monoclinic wolframite NbScO$_{4}$ by r2SCAN meta-GGA -> bulk modulus K 180 GPa
PrIn2Cl5 [Pnma] by r²SCAN+rVV10 shifted to the HSE06 gap (remark: 4f levels left out) -> direct absorption onset at α = 1 μm⁻¹ 3.54 eV, computed absorption onset relative to the band gap 0.37 eV, direct absorption onset at α = 10 μm⁻¹ 3.91 eV, direct optical absorption coefficient α at λ = 589 nm 0.00 per μm, limiting efficiency of a 0.5-micrometre-thick solar cell based on the direct absorption spectrum 1.1 %